Computed values

According to HISS, the (101̄0) face of intermetallic Mg₂MnNi₃ in P6₃/mmc, no. 194 (8.4 Å thick film) (remark: doubtful) has a work function of 3.9 eV.
At the DFT-r2SCAN level, the (110) face of intermetallic RuIr₅ in P4/mmm, no. 123 (3.8 Å thick film) shows a work function of 5.7 eV.